DFT-PBEsol predicts that monoclinic Ge5C3 (Pm, monoclinic) has a ΔEf of 0.56 eV/atom.
SevenNet-0 (machine-learned potential) gives cubic Pd2LiBi (Pm-3m, cubic) a ΔEf of -0.41 eV/atom.